Computed values

r2SCAN run on Bi2BrF5 in Immm finished: field gradient Vzz (Bi) = 11.8 ×10²¹ V/m², field gradient's asymmetry (Bi) = 0.72, quadrupole coupling size (Bi) = 120 MHz, highest NQR line (Bi) = 19.2 MHz, field gradient Vzz (Br) = -19.9 ×10²¹ V/m², field gradient's asymmetry (Br) = 0.35
r²SCAN+rVV10 run on potassium sodium silver bromide (KNa2AgBr4) in Cmcm finished: field gradient Vzz (K) = -0.58 ×10²¹ V/m², field gradient's asymmetry (K) = 0.29, quadrupole coupling size (K) = 0.847 MHz, highest NQR line (K) = 0.429 MHz, field gradient Vzz (Na) = 0.42 ×10²¹ V/m², field gradient's asymmetry (Na) = 0.30
r2SCAN run on zirconium palladium antimonide (ZrPdSb) in Pnma finished: field gradient Vzz (Zr) = -4.44 ×10²¹ V/m², field gradient's asymmetry (Zr) = 0.58, quadrupole coupling size (Zr) = 18.9 MHz, highest NQR line (Zr) = 5.35 MHz, field gradient Vzz (Pd) = -1.88 ×10²¹ V/m², field gradient's asymmetry (Pd) = 0.56
r2SCAN run on Cs2KNaSn4 in Cmcm finished: field gradient Vzz (Cs) = 3.28 ×10²¹ V/m², field gradient's asymmetry (Cs) = 0.95, quadrupole coupling size (Cs) = 0.272 MHz, highest NQR line (Cs) = 0.053 MHz, field gradient Vzz (K) = -1.19 ×10²¹ V/m², field gradient's asymmetry (K) = 0.54
r2SCAN run on Ca-Th-Ga compound CaThGa3 in Cmcm finished: field gradient Vzz (Ca) = 0.86 ×10²¹ V/m², field gradient's asymmetry (Ca) = 0.81, quadrupole coupling size (Ca) = 0.849 MHz, highest NQR line (Ca) = 0.169 MHz, field gradient Vzz (Th) = -8.52 ×10²¹ V/m², field gradient's asymmetry (Th) = 0.70
r²SCAN+rVV10 run on potassium sodium magnesium bromide (K2NaMgBr5) in Cmc21 finished: field gradient Vzz (Na) = 0.48 ×10²¹ V/m², field gradient's asymmetry (Na) = 0.68, quadrupole coupling size (Na) = 1.21 MHz, highest NQR line (Na) = 0.652 MHz, field gradient Vzz (Mg) = -0.65 ×10²¹ V/m², field gradient's asymmetry (Mg) = 0.23
r2SCAN run on ZnAlON in Pmc21 finished: field gradient Vzz (N) = 1.26 ×10²¹ V/m², field gradient's asymmetry (N) = 0.51, quadrupole coupling size (N) = 0.621 MHz, highest NQR line (N) = 0.545 MHz
r²SCAN+rVV10 run on Ba4SiI3 in P2/c finished: field gradient Vzz (Si) = 0.37 ×10²¹ V/m², field gradient's asymmetry (Si) = 0.79